Simulation summary

* (101)-oriented α-cristobalite SiO2 with 4.9 single surface silanol groups per square nanometer, etch step (*O)3Si(CH3) + H(g) → (*O)3Si(CH2•) + H2(g) (H• taking H), 1.63 nm² cell: r2SCAN+rVV10 highest occupied energy level of the slab relative to vacuum after the reaction step and removal of any gaseous product -6.42 eV, vacuum-referenced energy of the slab's lowest unoccupied state after reaction and desorption of any volatile product -3.19 eV, Δμ_⊥ per cell (outward positive, post-step minus pre-step surface, any gas product gone) 0.00 e Å
* F-Si(100) surface (2×1, 1 F on each dimer atom), etch step (*Si)2(*SiF)SiF + H2O(g) → (*Si)2(*SiF)Si(OH) + HF(g) (H2O replacing F), 1.18 nm² cell: r2SCAN+rVV10 (remark: its k-points omit Γ, so the gap may be too wide) slab valence band maximum (VBM) including surface states, relative to vacuum, before reaction -6.77 eV, lowest unoccupied level of the slab relative to the vacuum level before reaction -5.34 eV, highest occupied energy level of the slab relative to vacuum after the reaction step and removal of any gaseous product -6.41 eV